Task: estimate the DFT-LDA result for Sc$_{2}$Mn$_{2}$Ni$_{3}$Rh (Fmmm).
Answer: magnetization M 1.0 μB/atom

Q: What does r²SCAN+rVV10 give for Mg$_{4}$Au$_{4}$Cd$_{3}$Ga (P-43m) (remark: doubtful)?
A: The near-Fermi-level density of states (DOS, window half-width ≈ 0.4 eV) is 0.422 states/eV per atom.